Relaxed structures from a DFT study of interstitial H in amorphous In-Sn-Zn oxide (In:Sn:Zn = 4:1:1)

They can include metastable forms and reference structures, such as a clean host or a free molecule. Learned potentials proposed many of the starting structures, and made any amorphous part.

A periodic cell (In40O90Sn10Zn10), relaxed in r2SCAN:
150
Lattice="12.4676 0 0 0 12.4676 0 0 0 12.4676" pbc="T T T"
In 6.715 12.452 0.199
O 4.474 12.426 0.591
Sn 4.128 2.013 0.758
O 1.174 7.273 0.76
O 2.025 1.83 0.93
In 10.554 3.467 1.03
O 0.056 12.063 0.969
O 3.698 4.103 1.123
O 6.851 10.602 1.137
O 9.693 9.226 1.2
O 2.773 10.385 1.161
Sn 10.82 10.883 1.192
O 6.809 4.429 1.345
In 1.013 9.388 1.479
O 12.205 4.806 1.581
O 9.031 6.707 1.555
In 6.282 8.586 1.6
In 1.66 3.859 1.828
O 7.606 0.681 2.007
O 11.154 1.802 2.071
In 4.934 5.208 2.397
Zn 1.954 6.751 2.418
In 0.677 0.85 2.488
Zn 9.464 1.087 2.507
O 3.829 6.923 2.488
In 4.009 11.362 2.639
O 4.648 2.049 2.679
Sn 8.045 5.354 2.686
O 11.989 10.175 2.775
O 9.722 4.252 2.868
O 6.456 6.626 2.924
O 11.511 7.351 2.905
Sn 9.661 8.164 2.926
O 4.991 9.506 2.874
O 9.72 11.599 2.88
In 7.522 11.12 3.047
O 1.678 8.514 3.325
O 7.773 8.987 3.254
O 1.387 2.604 3.443
O 2.569 0.176 3.53
In 6.525 1.775 3.479
O 1.4 5.343 3.643
In 11.635 5.383 3.594
O 5.713 12.068 3.851
O 7.277 3.957 4.142
In 3.684 8.38 4.078
O 4.148 4.355 4.186
O 8.953 6.638 4.199
O 8.54 1.594 4.279
In 3.329 2.07 4.367
In 12.463 8.417 4.521
In 11.159 11.23 4.498
O 0.06 0.411 4.596
O 10.263 9.147 4.691
In 7.065 7.603 4.805
O 3.398 10.431 4.832
O 11.439 3.781 4.94
In 9.278 3.516 5.076
Zn 0.353 2.383 5.268
Sn 2.579 5.172 5.338
O 5.37 2.054 5.4
O 7.481 11.017 5.41
In 1.833 11.691 5.44
O 11.856 6.629 5.549
O 5.348 8.505 5.547
O 3.025 7.088 5.581
O 0.292 10.183 5.648
In 5.337 10.612 5.595
In 5.773 4.138 5.736
O 2.211 3.162 5.856
In 8.176 0.459 5.97
O 6.472 6.051 6.099
In 9.983 7.235 6.204
O 10.029 11.868 6.229
O 9.578 5.107 6.508
O 3.011 0.606 6.563
O 8.127 8.093 6.59
In 8.911 10.038 6.619
O 9.26 2.092 6.81
O 4.081 4.944 6.826
In 11.691 4.746 6.914
O 1.316 5.282 7.08
In 4.755 6.999 7.064
In 4.909 1.173 7.29
O 12.03 2.638 7.286
O 10.497 8.997 7.505
In 10.959 0.864 7.58
O 7.112 3.817 7.577
Zn 7.799 5.763 7.61
O 0.245 12.283 7.567
O 6.965 0.699 7.702
O 5.071 10.435 7.68
In 12.419 10.147 7.807
In 2.666 3.685 7.985
O 2.15 10.691 8.02
Sn 8.175 2.321 8.541
O 4.568 2.874 8.457
O 3.416 7.799 8.454
In 2.11 0.275 8.588
O 8.129 10.326 8.611
O 0.318 8.302 8.667
O 6.05 6.37 8.805
O 9.173 6.519 8.817
In 1.552 6.631 8.752
Zn 9.063 8.439 8.899
Zn 5.705 4.382 8.96
O 11.781 4.983 9.048
Sn 3.527 9.683 8.989
O 4.459 0.283 9.195
O 9.56 0.715 9.223
O 1.616 2.289 9.164
In 6.248 11.338 9.189
Zn 12.139 3.026 9.265
O 9.656 3.325 9.504
O 2.809 5.101 9.497
O 11.512 10.757 9.716
O 6.959 2.558 10.101
Zn 5.067 1.881 10.182
Sn 10.016 5.229 10.153
In 9.307 11.175 10.231
O 4.838 10.263 10.431
In 11.86 8.648 10.535
O 9.579 9.052 10.668
O 2.326 9.504 10.715
O 11.967 1.63 10.794
O 0.933 6.912 10.761
O 7.395 12.002 10.789
O 1.876 12.43 10.81
Zn 9.996 1.799 10.947
In 5.938 6.737 10.85
O 5.615 4.632 11.026
In 1.53 2.128 11.321
O 3.622 2.545 11.315
O 8.291 5.359 11.287
In 12.317 11.923 11.29
In 3.475 4.792 11.441
O 10.85 6.864 11.409
Zn 2.481 7.821 11.642
O 11.155 4.328 11.659
O 4.059 6.797 11.771
In 3.318 11.102 11.756
Sn 7.241 3.651 11.911
O 10.182 11.947 12.028
O 1.462 4.291 12.089
Sn 0.043 5.797 12.187
In 9.026 7.714 12.2
O 6.923 7.877 12.232
O 12.172 9.785 12.31
O 8.948 2.604 12.396
O 6.025 2.044 12.466
